According to r²SCAN with HSE06 band edges, a missing B atom in wurtzite boron phosphide (remark: further charges may be stable) has an unpaired-electron count n$_{unp}$ at a net charge of 0 of 1, an unpaired-electron count n$_{unp}$ at a net charge of -1 of 0.00 and an unpaired-electron count n$_{unp}$ at a net charge of -2 of 1.